bare W(110) surface, ordered monolayer of the alcohol C10H5F17O (R-OH → RO* + ½ H2, R = 1H,1H,2H,2H-perfluorodecyl) | optB88-vdW on rev-vdW-DF2 geometries (remark: not checked against measurements; a small difference, which magnifies errors) | ΔE_rxn per additional molecule for a coverage change from 2.36 to 2.83 nm⁻² (exothermic if negative) -3.0 eV | ΔE_rxn per additional molecule for a coverage change from 2.83 to 3.54 nm⁻² (exothermic if negative) -2.5 eV
rutile tin(IV) oxide (space group P42/mnm), substitutional Cd on the Sn site, charge -1, spin 1/2, about C2h symmetry, nucleus: Sn with 6 O at 2.06 to 2.07 Å, 4.21 Å from the atom with the most spin, mean of 4 alike | PBEsol on HSE06 geometries (remark: the isotropic part lacks core polarization) | a_iso(¹¹⁹Sn) 14.3 MHz | A_dip(¹¹⁹Sn) (A∥ = A_iso + 2A_dip) 0.14 MHz
rhodium aluminide (space group Pm-3m), substitutional Sn on the Rh site | PBEsol on r2SCAN geometries (remark: not checked against measurements; may not be converged with the cell's size) | defect formation energy of dissolved Sn, chemical potentials fixed by bulk Sn and bulk Rh 4.79 eV
dititanium nitride (space group P42/mnm), anti-rutile-type structure, in tension along [001], other stresses relaxed | PBEsol (remark: not checked against measurements) | ε_eng at peak tensile stress 30 %
beta-Ga2O3 (space group C2/m), C on O's site next to a vacancy of O, on the O site with 4 Ga neighbours at a mean 2.01 Å and the O site with 3 Ga neighbours at a mean 1.87 Å, net spin 1 μB at charge -1 and 0 μB at charge -2, in a metastable form at charge -1 | r2SCAN (remark: one charge is never the lowest (negative U); the carrier changes its orbital on the way; the host also self-traps holes; such barriers missed their lab check, and real ones can be far lower) | Marcus barrier height for hole trapping at the defect with charge -2 0.42 eV
TiN(111) with a complete O monolayer at the would-be N positions and 1/3 ML of H bound to O, Cl atom (bonded to Ta, and to Ti of the surface) of intact adsorbed TaCl5, θ = 1.08 nm⁻² | r2SCAN ΔSCF on r2SCAN+rVV10 geometries (remark: its lab check passed, but had no case like this; an idealized termination; a bond of the surface opens) | Cl 2p3/2 binding energy (referenced to the Fermi level, calibrated to one measured line) 199.58 eV
clean 4H-SiC(11-20) surface, C atom (in CH3; bonded to 3 H, and to Si of the surface) of reacted SiMe3Cl (split into C2H6ClSi (on C and Si) and CH3 (on Si)), θ = 0.93 nm⁻² | HSE06 ΔSCF on r2SCAN+rVV10 geometries (remark: its lab check passed, but had no case like this; other products may be lower) | C 1s BE (vs. E_vac of the adsorbate-free surface, one-point calibration to experiment) 288.79 eV | C 1s binding energy shift relative to the substrate peak 0.89 eV
the reaction Pt(CH3)(Cp)* → Pt(CH3)* + (Cp)* on Pt(111) | harmonic transition-state theory on r2SCAN+rVV10//rev-vdW-DF2 (remark: the same calculation in rev-vdW-DF2 missed its lab check on barriers; an adsorbate's ring lies on the surface, and has nearly left its metal; the saddle has no imaginary mode on a rigid slab) | log10(kf/s⁻¹) at 200 °C 8.7 | log10(kf/s⁻¹) at 300 °C 9.5 | log10(kf/s⁻¹) at 400 °C 10.2